## SbTe2 (space group C2/m)
r2SCAN+rVV10 results
decomposition energy (negative if stable): 38 meV/atom
Fermi-level density of states: 0.14 per eV per atom

## rock-salt LaSb (space group Fm-3m)
DFT (r2SCAN) results
decomposition energy (negative if stable): -291 meV/atom
Fermi-level density of states: 0.06 per eV per atom